- Pb2HfTiO6 (P4mm): revPBE calculated smallest direct gap 2.207 eV
- Ge8SSe3Te4 (Pm), +1.6% strain applied along the [010] axis: HSE06@PBE calculated smallest direct gap 0.746 eV
- Rb2GeS3 (C2/m), +3% biaxial strain in the (001) plane: AM05 calculated smallest direct gap 2.217 eV
- Ge2BiGaS5 (P3m1): r2SCAN+rVV10 calculated smallest direct gap 0.724 eV
- Ag2LiScF6 (Fm-3m), at 6 GPa: PBE calculated smallest direct gap 2.630 eV
- K6ZnS4 (P6_3mc), +1.5% strain applied along the [11-20] axis: PBEsol calculated smallest direct gap 2.005 eV
- Cd3HgZn2Se6 (Cm): LDA (remark: doubtful: the gap is so narrow that the bands may be crossed or inverted) calculated smallest direct gap 0.129 eV
- spinel ZnIn2O4 (Fd-3m), -1% uniaxial strain along [111]: PBE calculated smallest direct gap 1.186 eV